Computed values

orthorhombic CaAu2Zn5 in Immm
functional: r²SCAN
volume: 18 Å³/atom

rhombohedral SrAc2HfO6 in R3
functional: r²SCAN
electron mass (in the ab plane): 0.47 m_e
electron mass (along c): 0.33 m_e

hexagonal Y3Pd3Al2 in P6_3/mcm
functional: r²SCAN
electrons per atom (filled shells, Y 4d): 2.0
band centre from the Fermi level (filled shells, Y 4d): -2.18 eV
electrons per atom (filled shells, Pd 4d): 9.3
band centre from the Fermi level (filled shells, Pd 4d): -3.69 eV
electrons per atom (filled shells, Al 3p): 2.3
band centre from the Fermi level (filled shells, Al 3p): -3.02 eV

cubic ZrMoFe4 in F-43m
functional: r²SCAN
states at the Fermi level: 0.80 per eV per atom

triclinic Bi17W3O34 in P1
functional: r2SCAN+U shifted to the HSE06 gap
computed onset above band gap: 1.13 eV
onset of direct absorption at 10 per μm: 3.25 eV
direct absorption at 589 nm: 0.72 per μm
efficiency of an ideal solar cell 0.5 μm thick by direct absorption: 13.8 %

Zn5TeSe4 in I-4m2
functional: r²SCAN
mean Bader charge (Zn): 0.79 e
mean Bader charge (Te): -0.60 e
mean Bader charge (Se): -0.83 e

monoclinic Ca2ZrVO6 in C2/m
functional: HSE06
computed band gap: 2.6 eV

cubic Ti2RhIr in Fm-3m
functional: r²SCAN
permittivity at 633 nm (ε1): 7.9
permittivity at 633 nm (ε2): 12